First-principles data

GGA-PBE gives the (111) surface of PdCd3 (Pm-3m) (4.8 Å film) (remark: doubtful: it includes the strain energy of another functional's geometry) a γ$_{surf}$ of 0.46 J m⁻².
GGA-PBE predicts that the (100) surface of KLaHf2O6 (I-42m) (8.5 Å film) (remark: doubtful: it includes the strain energy of another functional's geometry) has a γ$_{surf}$ of 1.16 J m⁻².
MACE-MPA-0 (machine-learned potential) predicts that the (110) NaAgO surface (F$\bar{4}$3m) (t$_{film}$ = 3.9 Å) has a γ$_{surf}$ of 0.32 J m⁻².
LDA predicts that the (100) Pt$_{2}$GeSi surface (Pmn2$_{1}$) (t$_{film}$ = 5.5 Å) (remark: doubtful: it includes the strain energy of another functional's geometry) has a γ$_{surf}$ of 1.68 J m⁻².
SevenNet-0+D3(BJ) (machine-learned potential) gives the (001) surface of CsI (Fm-3m) (7.6 Å film) a γ$_{surf}$ of 0.11 J m⁻².
PET-OMat-S (machine-learned potential) predicts that the (110) surface of RuRh2CoAl4 (P4mm) (8.3 Å film) has a γ$_{surf}$ of 1.97 J m⁻².
GGA-PBEsol predicts that the (110) L10 NiFe surface (t$_{film}$ = 8.9 Å) (remark: doubtful: it includes the strain energy of another functional's geometry) has a γ$_{surf}$ of 2.97 J m⁻².
GGA-PBEsol gives the (11$\bar{2}$0) Sc$_{2}$O$_{3}$ surface (R3m) (t$_{film}$ = 6.8 Å) a γ$_{surf}$ of 1.17 J m⁻².
r²SCAN predicts that the (100) BaAl$_{4}$ surface (I4/mmm) (t$_{film}$ = 13.6 Å) (remark: doubtful: it includes the strain energy of another functional's geometry) has a γ$_{surf}$ of 0.82 J m⁻².
GGA-PBE predicts that the (001) surface of PtCu2 (Immm) (11.9 Å film) has a γ$_{surf}$ of 1.40 J m⁻².
GGA-PBEsol gives the (110) CsCl-type BeNi surface (t$_{film}$ = 11.0 Å) a γ$_{surf}$ of 2.59 J m⁻².
PET-OMat-S (machine-learned potential) gives the (100) surface of MgNi2AgGe2 (Pmn21) (4.0 Å film) a γ$_{surf}$ of 0.92 J m⁻².
GGA-PBEsol gives the (001) HfTiSi$_{4}$ surface (P2/c) (t$_{film}$ = 8.4 Å) a γ$_{surf}$ of 2.38 J m⁻².
r²SCAN predicts that the (001) MnP-type CrP surface (t$_{film}$ = 8.8 Å) (remark: doubtful: it includes the strain energy of another functional's geometry) has a γ$_{surf}$ of 2.45 J m⁻².
r²SCAN predicts that the (11$\bar{2}$0) PbCdSnTe$_{3}$ surface (P3m1) (t$_{film}$ = 8.8 Å) has a γ$_{surf}$ of 0.18 J m⁻².
PET-MAD-S 1.6 (machine-learned potential) gives the (11$\bar{2}$0) CdZn$_{4}$S$_{3}$Te$_{2}$ surface (R3m) (t$_{film}$ = 8.3 Å) a γ$_{surf}$ of 0.29 J m⁻².
GGA-PBEsol gives the (001) HfTiO$_{4}$ surface (P2/c) (t$_{film}$ = 7.6 Å) a γ$_{surf}$ of 1.20 J m⁻².
r²SCAN predicts that the (001) surface plane of periclase (MgO) (t$_{film}$ = 12.6 Å) (remark: doubtful: it includes the strain energy of another functional's geometry) has a γ$_{surf}$ of 1.12 J m⁻². Experimentally, it has a surface energy of 1.2 J/m² ((001) face, extrapolated to 0 K).
GGA-PBE gives the (10$\bar{1}$0) wurtzite GaN surface (t$_{film}$ = 5.6 Å) a γ$_{surf}$ of 1.41 J m⁻².
GGA-PBE predicts that the (001) NaO$_{3}$Cl surface (P2$_{1}$/m) (t$_{film}$ = 18.7 Å) (remark: doubtful: it includes the strain energy of another functional's geometry) has a γ$_{surf}$ of 0.05 J m⁻².
GGA-PBEsol gives the (100) Fe$_{2}$CoNi surface (I$\bar{4}$m2) (t$_{film}$ = 3.5 Å) a γ$_{surf}$ of 2.69 J m⁻².
r²SCAN predicts that the (100) NbMoAs$_{2}$ surface (Imm2) (t$_{film}$ = 5.0 Å) (remark: doubtful: it includes the strain energy of another functional's geometry) has a γ$_{surf}$ of 1.60 J m⁻².
LDA gives the (010) HfZr$_{2}$N$_{3}$ surface (Immm) (t$_{film}$ = 6.8 Å) (remark: doubtful: it includes the strain energy of another functional's geometry) a γ$_{surf}$ of 1.86 J m⁻².
GGA-PBEsol gives the (010) surface of Rb2Pd3Se4 (Fddd) (8.3 Å film) a γ$_{surf}$ of 0.78 J m⁻².